PBE0-D3(BJ)/SMD//B3LYP-D4 gives the aqueous cleavage of the Si-Si bond of Si(OSiH3)(SiH3)(OH)-SiH3 (a cluster model of silicon with oxygen) by OH⁻ (3 further explicit waters, etchant at 1 mol/L, associative path) (remark: this method missed its lab check) a Gibbs energy of the reactant complex relative to the separated reactants (25 °C) of -20.1 kJ/mol, a Gibbs energy of the first transition state relative to the separated reactants (Si-O forms and H transfer, 25 °C) of 33.5 kJ/mol, a Gibbs energy of the first intermediate relative to the separated reactants (adduct, 25 °C) of 8.7 kJ/mol, a Gibbs energy of the second transition state relative to the separated reactants (Si-Si breaks, 25 °C) of 10.2 kJ/mol, a Gibbs energy of the second intermediate relative to the separated reactants (with the bond broken and a new group on the center, 25 °C) of -16.2 kJ/mol and a Gibbs energy of the third transition state relative to the separated reactants (H transfer, 25 °C) of -14.4 kJ/mol.

PBE0-D3(BJ)/SMD//B3LYP-D4 predicts that the aqueous cleavage of the Si-O bond of Si(OH)3-OPO(OH)2 (a cluster model of phosphosilicate glass) by F⁻ (3 further explicit waters, etchant at 1 mol/L, associative path) (remark: this method missed its lab check) has a Gibbs energy of the reactant complex relative to the separated reactants (25 °C) of -39.1 kJ/mol, a Gibbs energy of the first transition state relative to the separated reactants (Si-F forms and H transfer, 25 °C) of -4.2 kJ/mol, a Gibbs energy of the intermediate relative to the separated reactants (adduct, 25 °C) of -38.9 kJ/mol, a Gibbs energy of the second transition state relative to the separated reactants (Si-O breaks, 25 °C) of -30.8 kJ/mol and a Gibbs energy of the product complex relative to the separated reactants (25 °C) of -53.2 kJ/mol.

ωB97M-V/SMD//B3LYP-D4 gives F⁻ attack on a Sn(OH)3-OSn(OH)3 cluster representing SnO2 with Sn–O bond rupture in aqueous medium (1 further explicit water, etchant at 1 mol/L, a path on which the metal first binds the new group) (remark: this method missed its lab check; includes the metal's uptake of water; the metal may hold too few waters; with so few waters the separated reactants lie too high, so the etchant seems too reactive; forms with a further bridge, which can be much lower, were left out) a Gibbs energy of the reactant complex relative to the separated reactants (25 °C) of -50.4 kJ/mol, a Gibbs energy of the first intermediate relative to the separated reactants (with the bond whole and a new group other than water on the metal, 25 °C) of -96.2 kJ/mol, a Gibbs energy of the second transition state relative to the separated reactants (H transfer, 25 °C) of -45.8 kJ/mol, a Gibbs energy of the second intermediate relative to the separated reactants (with the bond whole and a new group other than water on the metal, 25 °C) of -115.6 kJ/mol, a Gibbs energy of the third transition state relative to the separated reactants (Sn-O breaks, 25 °C) of -44.9 kJ/mol and a Gibbs energy of the product complex relative to the separated reactants (25 °C) of -48.2 kJ/mol.

PBE0-D3(BJ)/SMD//B3LYP-D4 predicts that the aqueous oxidation of the Si-Si bond of SiH(OSiH3)2-SiH3 (a cluster model of silicon's native oxide) by H2O2 (3 further explicit waters, etchant at 1 mol/L, multistep oxidation) (remark: this method missed its lab check) has a Gibbs energy of the reactant complex relative to the separated reactants (25 °C) of 36.2 kJ/mol, a Gibbs energy of the intermediate relative to the separated reactants (adduct, 25 °C) of 67.3 kJ/mol, a Gibbs energy of the second transition state relative to the separated reactants (Si-O forms, Si-Si breaks, O-O breaks and H transfer, 25 °C) of 91.8 kJ/mol and a Gibbs energy of the product complex relative to the separated reactants (25 °C) of -494.5 kJ/mol.

ωB97M-V/C-PCM//B3LYP-D4 gives the aqueous cleavage of the Si-N bond of Si(NHSiH3)2F-NHSiH3 (a cluster model of silicon nitride) by HCl (3 further explicit waters, etchant at 1 mol/L, its parts already together, associative path) (remark: this method missed its lab check) a Gibbs energy of the reactant complex relative to the separated reactants (25 °C) of 34.8 kJ/mol, a Gibbs energy of the first transition state relative to the separated reactants (Si-Cl forms, 25 °C) of 32.8 kJ/mol, a Gibbs energy of the intermediate relative to the separated reactants (adduct, 25 °C) of 26.0 kJ/mol, a Gibbs energy of the second transition state relative to the separated reactants (Si-N breaks, 25 °C) of 47.7 kJ/mol and a Gibbs energy of the product complex relative to the separated reactants (25 °C) of 0.5 kJ/mol.

r2SCAN-D4/SMD//B3LYP-D4 predicts that the aqueous cleavage of the Si-C bond of Si(OH)3-CH2SiH3 (a cluster model of SiC or SiCO) by OH⁻ with N(CH3)4⁺ (3 further explicit waters, etchant at 1 mol/L, its parts already together, associative path) (remark: this method missed its lab check) has a Gibbs energy of the reactant complex relative to the separated reactants (25 °C) of -21.1 kJ/mol, a Gibbs energy of the first transition state relative to the separated reactants (Si-O forms, 25 °C) of 43.3 kJ/mol, a Gibbs energy of the intermediate relative to the separated reactants (adduct, 25 °C) of 22.0 kJ/mol, a Gibbs energy of the second transition state relative to the separated reactants (Si-C breaks and H transfer, 25 °C) of 88.2 kJ/mol and a Gibbs energy of the product complex relative to the separated reactants (25 °C) of -99.7 kJ/mol.

ωB97M-V/C-PCM//B3LYP-D4 gives acid hydrolysis of the Si–C bond in the low-k organosilicate cluster model Si(OSiH3)2(OH)-CH3 by aqueous H3O⁺ (3 further explicit waters, etchant at 1 mol/L, dissociative path) (remark: this method missed its lab check; probably too high, as the hydronium must stay beside the bond) a Gibbs energy of the reactant complex relative to the separated reactants (25 °C) of 43.5 kJ/mol, a Gibbs energy of the first transition state relative to the separated reactants (Si-C breaks and 3 H transfers, 25 °C) of 193.2 kJ/mol, a Gibbs energy of the first intermediate relative to the separated reactants (with the bond broken and nothing in its place, 25 °C) of 175.6 kJ/mol, a Gibbs energy of the second intermediate relative to the separated reactants (with the bond whole, 25 °C) of 175.5 kJ/mol and a Gibbs energy of the product complex relative to the separated reactants (25 °C) of -44.2 kJ/mol.

DLPNO-CCSD(T)/CBS//B3LYP-D4 plus ωB97M-V/SMD solvation predicts that the aqueous oxidation of the Si-Si bond of SiH(OH)-SiH2 in the ring SiH(OH)(SiH2)3 (a cluster model of amorphous silicon) by HO2⁻ (3 further explicit waters, etchant at 1 mol/L, multistep oxidation) (remark: this method missed its lab check) has a Gibbs energy of the reactant complex relative to the separated reactants (25 °C) of -12.6 kJ/mol, a Gibbs energy of the first transition state relative to the separated reactants (Si-O forms, 25 °C) of 14.6 kJ/mol, a Gibbs energy of the intermediate relative to the separated reactants (adduct, 25 °C) of -13.4 kJ/mol, a Gibbs energy of the second transition state relative to the separated reactants (Si-O forms, Si-Si breaks, O-O breaks and H transfer, 25 °C) of -11.5 kJ/mol and a Gibbs energy of the product complex relative to the separated reactants (25 °C) of -577.0 kJ/mol.

r2SCAN-D4/SMD//B3LYP-D4 gives H3O⁺-mediated hydrolytic rupture of the Nb–N bond of the oxidized niobium nitride surface model NbO(OH)2-NHNbO(OH)2 in aqueous acid (3 further explicit waters, etchant at 1 mol/L, hydrolysis) (remark: this method missed its lab check; includes the metal's uptake of water; the metal may hold too few waters; forms with a further bridge, which can be much lower, were left out) a Gibbs energy of the reactant complex relative to the separated reactants (25 °C) of -57.4 kJ/mol and a Gibbs energy of the product complex relative to the separated reactants (25 °C) of -100.6 kJ/mol.

ωB97M-V/SMD//B3LYP-D4 predicts that HF-mediated Si–N bond cleavage in the Si(NHSiH3)3-NH2 cluster model of SiN_x in water (3 further explicit waters, etchant at 1 mol/L, associative path) (remark: this method missed its lab check) has a Gibbs energy of the reactant complex relative to the separated reactants (25 °C) of 2.5 kJ/mol, a Gibbs energy of the first transition state relative to the separated reactants (Si-F forms, 25 °C) of 16.1 kJ/mol, a Gibbs energy of the intermediate relative to the separated reactants (adduct, 25 °C) of -44.1 kJ/mol, a Gibbs energy of the second transition state relative to the separated reactants (Si-N breaks, 25 °C) of -23.0 kJ/mol and a Gibbs energy of the product complex relative to the separated reactants (25 °C) of -49.0 kJ/mol.

r2SCAN-D4/SMD//B3LYP-D4 gives aqueous-phase scission of the silicon–germanium bond in SiH2(GeH3)-GeH3 (a molecular model for SiGe) by the HF2⁻ ion (3 further explicit waters, etchant at 1 mol/L, associative path) (remark: this method missed its lab check) a Gibbs energy of the reactant complex relative to the separated reactants (25 °C) of 28.9 kJ/mol, a Gibbs energy of the first transition state relative to the separated reactants (Si-F forms, 25 °C) of 56.0 kJ/mol, a Gibbs energy of the first intermediate relative to the separated reactants (adduct, 25 °C) of 53.7 kJ/mol, a Gibbs energy of the second intermediate relative to the separated reactants (with the bond broken and a new group on the center, 25 °C) of 76.2 kJ/mol, a Gibbs energy of the third transition state relative to the separated reactants (Si-F forms and H transfer, 25 °C) of 76.6 kJ/mol and a Gibbs energy of the third intermediate relative to the separated reactants (with the bond broken and a new group on the center, 25 °C) of 74.2 kJ/mol.

ωB97M-V/C-PCM//B3LYP-D4 gives the aqueous cleavage of the Ge-O bond of Ge(OH)3-OGeH3 (a cluster model of GeO2) by F⁻ (3 further explicit waters, etchant at 1 mol/L, associative path) (remark: this method missed its lab check) a Gibbs energy of the reactant complex relative to the separated reactants (25 °C) of 15.9 kJ/mol, a Gibbs energy of the first transition state relative to the separated reactants (Ge-F forms, 25 °C) of 22.8 kJ/mol, a Gibbs energy of the first intermediate relative to the separated reactants (adduct, 25 °C) of 0.5 kJ/mol, a Gibbs energy of the second transition state relative to the separated reactants (2 H transfers, 25 °C) of 62.2 kJ/mol, a Gibbs energy of the second intermediate relative to the separated reactants (adduct, 25 °C) of 58.9 kJ/mol and a Gibbs energy of the third transition state relative to the separated reactants (Ge-O breaks, 25 °C) of 59.4 kJ/mol.

ωB97M-V/C-PCM//B3LYP-D4 predicts that the aqueous cleavage of the In-O bond of In(OH)2(H2O)-OGa(OH)2(H2O) (a cluster model of an oxide of In, Ga, Zn or Sn, such as IGZO or ITO) by H2O2 (keeping its O-O bond) (3 further explicit waters, etchant at 1 mol/L, a path on which the metal first binds the new group) (remark: this method missed its lab check; includes the metal's uptake of water; the metal may hold too few waters; forms with a further bridge, which can be much lower, were left out) has a Gibbs energy of the reactant complex relative to the separated reactants (25 °C) of -53.9 kJ/mol, a Gibbs energy of the first transition state relative to the separated reactants (In-O forms, 25 °C) of -41.2 kJ/mol, a Gibbs energy of the first intermediate relative to the separated reactants (with the bond whole and a new group other than water on the metal, 25 °C) of -57.9 kJ/mol, a Gibbs energy of the second transition state relative to the separated reactants (2 H transfers, 25 °C) of -47.4 kJ/mol, a Gibbs energy of the second intermediate relative to the separated reactants (with the bond whole and a new group other than water on the metal, 25 °C) of -67.1 kJ/mol and a Gibbs energy of the third transition state relative to the separated reactants (In-O breaks, 25 °C) of -8.8 kJ/mol.

ωB97M-V/SMD//B3LYP-D4 gives the aqueous oxidation of the Si-Si bond of SiH2(OH)-SiH2BH3⁻ (a cluster model of boron-doped silicon) by peracetic acid (3 further explicit waters, etchant at 1 mol/L, multistep oxidation) (remark: this method missed its lab check) a Gibbs energy of the reactant complex relative to the separated reactants (25 °C) of 20.4 kJ/mol, a Gibbs energy of the first transition state relative to the separated reactants (Si-O forms, 25 °C) of 96.5 kJ/mol, a Gibbs energy of the intermediate relative to the separated reactants (adduct, 25 °C) of 40.8 kJ/mol, a Gibbs energy of the second transition state relative to the separated reactants (2 Si-O bonds form, Si-Si breaks and O-O breaks, 25 °C) of 91.2 kJ/mol and a Gibbs energy of the product complex relative to the separated reactants (25 °C) of -516.7 kJ/mol.

PBE0-D3(BJ)/SMD//B3LYP-D4 gives Si–O scission (cluster: Si(CH3)2F-OSiH3, model for: low-k OSG, etchant: HF, solvent: water) (3 further explicit waters, etchant at 1 mol/L, associative path) (remark: this method missed its lab check) a Gibbs energy of the reactant complex relative to the separated reactants (25 °C) of 28.9 kJ/mol, a Gibbs energy of the first transition state relative to the separated reactants (Si-F forms and 2 H transfers, 25 °C) of 68.6 kJ/mol, a Gibbs energy of the intermediate relative to the separated reactants (adduct, 25 °C) of 70.8 kJ/mol, a Gibbs energy of the second transition state relative to the separated reactants (Si-O breaks and H transfer, 25 °C) of 71.6 kJ/mol and a Gibbs energy of the product complex relative to the separated reactants (25 °C) of 23.5 kJ/mol.

DLPNO-CCSD(T)/CBS//B3LYP-D4 plus ωB97M-V/SMD solvation predicts that hydrolytic Si–O bond scission of SiF3-OH by H3O⁺ in aqueous acid (3 further explicit waters, etchant at 1 mol/L, associative path) (remark: this method missed its lab check; probably too high, as the hydronium must stay beside the bond) has a Gibbs energy of the reactant complex relative to the separated reactants (25 °C) of 32.4 kJ/mol, a Gibbs energy of the first transition state relative to the separated reactants (Si-O forms, 25 °C) of 59.8 kJ/mol, a Gibbs energy of the first intermediate relative to the separated reactants (adduct, 25 °C) of 53.0 kJ/mol, a Gibbs energy of the second transition state relative to the separated reactants (2 H transfers, 25 °C) of 82.4 kJ/mol, a Gibbs energy of the second intermediate relative to the separated reactants (adduct, 25 °C) of 52.5 kJ/mol and a Gibbs energy of the third transition state relative to the separated reactants (Si-O breaks, 25 °C) of 61.2 kJ/mol.

ωB97M-V/C-PCM//B3LYP-D4 gives the aqueous cleavage of the Si-N bond of Si(OSiH3)(NH2)2-NHSiH3 (a cluster model of silicon oxynitride) by water (3 further explicit waters, in pure water, associative path) (remark: this method missed its lab check) a Gibbs energy of the reactant complex relative to the separated reactants (25 °C) of 18.6 kJ/mol, a Gibbs energy of the first transition state relative to the separated reactants (Si-O forms, 25 °C) of 86.5 kJ/mol, a Gibbs energy of the first intermediate relative to the separated reactants (adduct, 25 °C) of -2.8 kJ/mol, a Gibbs energy of the second intermediate relative to the separated reactants (adduct, 25 °C) of 49.7 kJ/mol, a Gibbs energy of the third intermediate relative to the separated reactants (adduct, 25 °C) of 26.6 kJ/mol and a Gibbs energy of the fourth transition state relative to the separated reactants (Si-N breaks, 25 °C) of 31.2 kJ/mol.

ωB97M-V/C-PCM//B3LYP-D4 gives silicon–carbon bond cleavage by the F⁻ ion in water for SiC or SiCO modeled as the cluster Si(OH)2F-CH2SiH3 (3 further explicit waters, etchant at 1 mol/L, associative path) (remark: this method missed its lab check) a Gibbs energy of the reactant complex relative to the separated reactants (25 °C) of 9.3 kJ/mol, a Gibbs energy of the first transition state relative to the separated reactants (Si-F forms, 25 °C) of 30.0 kJ/mol, a Gibbs energy of the intermediate relative to the separated reactants (adduct, 25 °C) of 11.0 kJ/mol, a Gibbs energy of the second transition state relative to the separated reactants (Si-C breaks and H transfer, 25 °C) of 132.7 kJ/mol and a Gibbs energy of the product complex relative to the separated reactants (25 °C) of -81.2 kJ/mol.

r2SCAN-D4/SMD//B3LYP-D4 gives Si-Si scission by H3PO4(aq) (Si model cluster: Si(SiH3)(OH)2-SiH3) (3 further explicit waters, etchant at 1 mol/L, direct path with no adduct) (remark: this method missed its lab check) a Gibbs energy of the reactant complex relative to the separated reactants (25 °C) of 7.7 kJ/mol, a Gibbs energy of the transition state relative to the separated reactants (Si-O forms, Si-Si breaks and 3 H transfers, 25 °C) of 86.2 kJ/mol and a Gibbs energy of the product complex relative to the separated reactants (25 °C) of -93.4 kJ/mol.

ωB97M-V/SMD//B3LYP-D4 predicts that the rupture of the Si–O linkage of Si(OH)F2-OH by HF acting together with H3O⁺ in water (3 further explicit waters, etchant at 1 mol/L, its parts already together, associative path) (remark: this method missed its lab check) has a Gibbs energy of the reactant complex relative to the separated reactants (25 °C) of 30.7 kJ/mol, a Gibbs energy of the first transition state relative to the separated reactants (Si-F forms, 25 °C) of 45.8 kJ/mol, a Gibbs energy of the first intermediate relative to the separated reactants (adduct, 25 °C) of 17.3 kJ/mol, a Gibbs energy of the second transition state relative to the separated reactants (H transfer, 25 °C) of 19.0 kJ/mol, a Gibbs energy of the second intermediate relative to the separated reactants (adduct, 25 °C) of 6.9 kJ/mol and a Gibbs energy of the third transition state relative to the separated reactants (Si-O breaks, 25 °C) of 22.2 kJ/mol.

PBE0-D3(BJ)/SMD//B3LYP-D4 gives the rupture of the Ge–H bond in Ge(GeH3)2F-H (a cluster representing germanium) on reaction with OH⁻ in aqueous medium (3 further explicit waters, etchant at 1 mol/L, associative path) (remark: this method missed its lab check) a Gibbs energy of the reactant complex relative to the separated reactants (25 °C) of 34.0 kJ/mol, a Gibbs energy of the first transition state relative to the separated reactants (Ge-O forms and 2 H transfers, 25 °C) of 38.2 kJ/mol, a Gibbs energy of the first intermediate relative to the separated reactants (adduct, 25 °C) of 3.1 kJ/mol, a Gibbs energy of the second intermediate relative to the separated reactants (with the bond broken and a new group on the center, 25 °C) of 85.2 kJ/mol, a Gibbs energy of the third transition state relative to the separated reactants (H transfer, 25 °C) of 85.5 kJ/mol and a Gibbs energy of the product complex relative to the separated reactants (25 °C) of -11.5 kJ/mol.

LC-ωPBE-D3(BJ)/SMD//B3LYP-D4 gives the Ge–Si bond-breaking reaction of the SiGe model cluster GeH2(SiH3)-SiH3 with HF and AcOH in water (3 further explicit waters, etchant at 1 mol/L, its parts already together, direct path with no adduct) (remark: this method missed its lab check) a Gibbs energy of the reactant complex relative to the separated reactants (25 °C) of 25.1 kJ/mol, a Gibbs energy of the transition state relative to the separated reactants (Ge-F forms, Ge-Si breaks and 4 H transfers, 25 °C) of 173.4 kJ/mol and a Gibbs energy of the product complex relative to the separated reactants (25 °C) of 23.1 kJ/mol.

LC-ωPBE-D3(BJ)/SMD//B3LYP-D4 predicts that the aqueous cleavage of the Si-Si bond of SiH2-SiH2 in the ring SiH2(SiH2)3 (a cluster model of amorphous silicon) by HF (3 further explicit waters, etchant at 1 mol/L, associative path) (remark: this method missed its lab check) has a Gibbs energy of the reactant complex relative to the separated reactants (25 °C) of 29.4 kJ/mol, a Gibbs energy of the first transition state relative to the separated reactants (Si-F forms and 2 H transfers, 25 °C) of 77.6 kJ/mol, a Gibbs energy of the first intermediate relative to the separated reactants (adduct, 25 °C) of 73.7 kJ/mol, a Gibbs energy of the second transition state relative to the separated reactants (Si-Si breaks, 25 °C) of 81.6 kJ/mol, a Gibbs energy of the second intermediate relative to the separated reactants (with the bond broken and a new group on the center, 25 °C) of 71.9 kJ/mol and a Gibbs energy of the third transition state relative to the separated reactants (2 H transfers, 25 °C) of 72.8 kJ/mol.

LC-ωPBE-D3(BJ)/SMD//B3LYP-D4 gives the oxidation of the Ge–Si bond in Ge(OSiH3)3-SiH3 (a cluster model of SiGe beneath its native oxide) by HO2⁻ in aqueous solution (3 further explicit waters, etchant at 1 mol/L, multistep oxidation) (remark: this method missed its lab check) a Gibbs energy of the reactant complex relative to the separated reactants (25 °C) of 24.5 kJ/mol, a Gibbs energy of the first intermediate relative to the separated reactants (adduct, 25 °C) of -7.6 kJ/mol, a Gibbs energy of the second transition state relative to the separated reactants (Si-O forms and Ge-O breaks, 25 °C) of 19.4 kJ/mol, a Gibbs energy of the second intermediate relative to the separated reactants (with the bond whole, 25 °C) of 10.4 kJ/mol, a Gibbs energy of the third intermediate relative to the separated reactants (with the bond broken and nothing in its place, 25 °C) of -39.3 kJ/mol and a Gibbs energy of the fourth transition state relative to the separated reactants (Ge-O forms and O-O breaks, 25 °C) of 26.9 kJ/mol.